Computed values

RPBE at r²SCAN's lattice predicts that Al on Zr's site in monoclinic ZrO2 (P21/c) (charge -1, C1 symmetry) has a mean distance from Al to 2 O neighbours (for the defect's Al) of 1.912 Å.